DFT results

According to HISS, the point defect Na_Ti (site 2 of 2) in D024 TiPt3 (space group #194) (1/8 substitution) has a density of states within about 0.4 eV of the Fermi level of 0.357 states/eV per atom.
According to PBEsol, C4 Mo1 Ti3 (space group #166) has a density of states within about 0.4 eV of the Fermi level of 0.302 states/eV per atom.
According to r2SCAN, the neutral point defect V_Si in Pd1 Sc6 Si2 (space group #157) (27-atom supercell) has a density of states within about 0.4 eV of the Fermi level of 1.167 states/eV per atom.
At the PBEsol level, C4 Hf8 N1 (space group #166) (remark: doubtful: the average over energy may be far from the value at the Fermi level itself, and can even change the other way) shows a density of states within about 0.4 eV of the Fermi level of 0.350 states/eV per atom.
At the HISS level, a neutral W vacancy in WMoGe4 (space group Cmmm) (36-atom cell) shows a density of states within about 0.4 eV of the Fermi level of 0.119 states/eV per atom.
At the PBEsol level, a neutral Ga vacancy (site 1 of 2) in InGa3N2As2 (space group Cmm2) (32-atom cell) shows a density of states within about 0.4 eV of the Fermi level of 0.158 states/eV per atom.
According to r2SCAN, the neutral point defect V_Se (site 4 of 4) in Mo2 Se8 Ti1 W1 (space group #44) (24-atom supercell) has a density of states within about 0.4 eV of the Fermi level of 0.198 states/eV per atom.
According to SG4, the point defect Hf_Ti in Co3 Si1 Ti2 (space group #194) (1/12 substitution) has a density of states within about 0.4 eV of the Fermi level of 1.060 states/eV per atom.
At the r2SCAN+SOC level, Cu2 O3 Sr1 (space group #65) shows a density of states within about 0.4 eV of the Fermi level of 0.300 states/eV per atom.
At the r2SCAN+SOC level, the point defect Mo_Cu in As1 Cu3 S4 (space group #215) (1/12 substitution) shows a density of states within about 0.4 eV of the Fermi level of 0.341 states/eV per atom.
According to PBEsol, the neutral point defect V_Al (site 2 of 2) in Al2 As1 B4 N5 (space group #8) (24-atom supercell) has a density of states within about 0.4 eV of the Fermi level of 0.223 states/eV per atom.
According to r2SCAN-L, Ba1 Ga3 Hg2 (space group #191) has a density of states within about 0.4 eV of the Fermi level of 0.394 states/eV per atom.
According to r2SCAN+rVV10, Nb2 Ni1 Pt1 (space group #139) has a density of states within about 0.4 eV of the Fermi level of 0.693 states/eV per atom.
According to PBEsol, the point defect Nb_Mo in Mo2 Rh1 Ti2 (space group #139) (1/10 substitution) has a density of states within about 0.4 eV of the Fermi level of 0.546 states/eV per atom.
At the r2SCAN level, the point defect Al_Ni in L12 PtNi3 (1/24 substitution) shows a density of states within about 0.4 eV of the Fermi level of 1.090 states/eV per atom, a spin polarisation near the Fermi level of -70.06 %, a net spin moment of the cell of 20.95 μB and a largest spin moment on one atom of 0.908 μB.
According to r2SCAN+rVV10, ordered Ba0.2Ca0.8Pd (space group #123) has a density of states within about 0.4 eV of the Fermi level of 0.334 states/eV per atom.
According to TASK, Bi1 Zr8 (space group #139) has a density of states within about 0.4 eV of the Fermi level of 0.979 states/eV per atom.
At the OFR2 level, the point defect W_Nb in Ca1 Nb2 Ru3 (space group #123) (1/8 substitution) shows a density of states within about 0.4 eV of the Fermi level of 0.830 states/eV per atom.
According to AM05, As6 Co1 Pd1 (space group #12) (remark: doubtful) has a density of states within about 0.4 eV of the Fermi level of 0.383 states/eV per atom.
At the r2SCAN level, the neutral point defect V_Pt in Co1 Pt1 Zn2 (space group #123) (32-atom supercell) shows a density of states within about 0.4 eV of the Fermi level of 0.300 states/eV per atom, a spin polarisation near the Fermi level of -13.35 %, a net spin moment of the cell of 12.1 μB and a largest spin moment on one atom of 1.712 μB.
According to LAK, Nb2 Pt3 S6 Se4 (space group #156) has a density of states within about 0.4 eV of the Fermi level of 0.272 states/eV per atom.
According to WC, alpha′-CoFe has a density of states within about 0.4 eV of the Fermi level of 0.879 states/eV per atom, a spin polarisation near the Fermi level of -62.90 % and a largest spin moment on one atom of 2.710 μB. Experiment gives it an ordered moment of 2.9 μB (for Fe).
According to HISS, the point defect Bi_Se in Cu2 Hg1 Se2 Sn1 Te2 (space group #5) (1/8 substitution) has a density of states within about 0.4 eV of the Fermi level of 0.102 states/eV per atom.
At the HSE12s level, the neutral point defect Sc_Zn in Sc2 Sn1 Zn2 (space group #127) (30-atom supercell) shows a density of states within about 0.4 eV of the Fermi level of 0.400 states/eV per atom.
At the r2SCAN+D3(BJ)-ATM+SOC level, the neutral point defect V_Zn (site 2 of 3) in Au4 In1 Zn3 (space group #123) (32-atom supercell) shows a density of states within about 0.4 eV of the Fermi level of 0.259 states/eV per atom.
At the MS-B86bl level, Co1 Fe1 Ni4 S8 (space group #119) shows a density of states within about 0.4 eV of the Fermi level of 0.486 states/eV per atom.
At the r2SCAN+rVV10 level, a neutral W vacancy in Ti2WCo (space group P4/mmm) (32-atom cell) shows a density of states within about 0.4 eV of the Fermi level of 0.870 states/eV per atom, a spin polarisation near the Fermi level of 6.96 %, a net spin moment of the cell of 2.749 μB and a largest spin moment on one atom of 1.304 μB.
At the OFR2 level, Ir2 La5 Sb1 (space group #69) shows a density of states within about 0.4 eV of the Fermi level of 0.931 states/eV per atom.
According to PBEsol, B1 Ga1 Mo2 (space group #194) has a density of states within about 0.4 eV of the Fermi level of 0.506 states/eV per atom.
According to PBEsol, Ni substituting for Cu (14-fold site) in WRuCu2Al6 (space group C2) (1 in 6) has a density of states within about 0.4 eV of the Fermi level of 0.480 states/eV per atom.
At the HSE06+D3(BJ) level, Br substituting for Se (site 4 of 4) in Pt5PdSe12 (space group C2/m) (1 in 24) shows a density of states within about 0.4 eV of the Fermi level of 0.115 states/eV per atom.
At the HSE06 level, the point defect Ba_Sr in ordered SrPt2Ga0.5Al1.5 (space group #21) (1/6 substitution) shows a density of states within about 0.4 eV of the Fermi level of 0.391 states/eV per atom.